With PBEsol+DMFT, we obtain for Al4FePd3 [P4/mmm, No. 123] a largest persistent d-electron local moment in the paramagnet of 0.224 μ_B, a largest instantaneous d-electron local moment of 1.634 μ_B and a quasiparticle mass renormalisation of 1.163.
With PBEsol+DMFT, we obtain for RhSbV [F-43m, No. 216] (under 7.5 GPa pressure) a largest persistent d-electron local moment in the paramagnet of 1.122 μ_B, a largest instantaneous d-electron local moment of 2.180 μ_B and a quasiparticle mass renormalisation of 2.021.
Calculations on ZnV2O6 [C2] (+0.75% biaxial strain in the (100) plane) with PBEsol+DMFT yield a largest persistent d-electron local moment in the paramagnet of 0.037 μ_B and a largest instantaneous d-electron local moment of 1.468 μ_B.
Calculations on Sr2RuGa [R3m] with PBEsol+DMFT yield a largest persistent d-electron local moment in the paramagnet of 0.085 μ_B, a largest instantaneous d-electron local moment of 1.380 μ_B and a quasiparticle mass renormalisation of 1.091.
Calculations on CaFe2Si2 [I4/mmm, No. 139] (under uniaxial strain of -1% in the [100] direction) with PBEsol+DMFT yield a largest persistent d-electron local moment in the paramagnet of 1.169 μ_B, a largest instantaneous d-electron local moment of 2.019 μ_B and a quasiparticle mass renormalisation of 2.593.
With PBEsol+DMFT, we obtain for F3Li3MoO3 [R3, No. 146] (biaxially strained by +2% in the (0001) plane, cell otherwise fixed) a largest persistent d-electron local moment in the paramagnet of 0.000 μ_B and a largest instantaneous d-electron local moment of 1.539 μ_B.
With PBEsol+DMFT, we obtain for Se2V3 [I4/mmm, No. 139] a largest persistent d-electron local moment in the paramagnet of 0.232 μ_B, a largest instantaneous d-electron local moment of 1.922 μ_B and a quasiparticle mass renormalisation of 1.318.
Calculations on AuBe5-type HfNi5 with PBEsol+DMFT yield a largest persistent d-electron local moment in the paramagnet of 0.358 μ_B, a largest instantaneous d-electron local moment of 1.033 μ_B and a quasiparticle mass renormalisation of 1.805.
With PBEsol+DMFT, we obtain for AlIrTiW [F-43m, No. 216] (lattice parameters set to NbIrTiAl values) a largest persistent d-electron local moment in the paramagnet of 0.550 μ_B, a largest instantaneous d-electron local moment of 1.710 μ_B and a quasiparticle mass renormalisation of 1.294.
Calculations on Al4Mg4Mn3Ru [Immm, No. 71] with PBEsol+DMFT yield a largest persistent d-electron local moment in the paramagnet of 2.789 μ_B and a largest instantaneous d-electron local moment of 3.068 μ_B.
With PBEsol+DMFT, we obtain for AuNi4 [C2/m, No. 12] a largest persistent d-electron local moment in the paramagnet of 0.410 μ_B, a largest instantaneous d-electron local moment of 1.043 μ_B and a quasiparticle mass renormalisation of 2.752.
With PBEsol+DMFT, we obtain for PPd2SiSr [I4mm, No. 107] a largest persistent d-electron local moment in the paramagnet of 0.019 μ_B, a largest instantaneous d-electron local moment of 0.699 μ_B and a quasiparticle mass renormalisation of 1.015.